Ta2ReRh [Fm-3m] by r²SCAN -> total magnetic moment per atom 0.00 μB/atom
InPt2Np2 [P4/mbm] by GGA-PBE -> total magnetic moment per atom 0.00 μB/atom
Fe4CuLiO8 [C2/m] by r²SCAN -> total magnetic moment per atom 0.14 μB/atom
FeSrH8 [I-4m2] by r²SCAN -> total magnetic moment per atom 0.00 μB/atom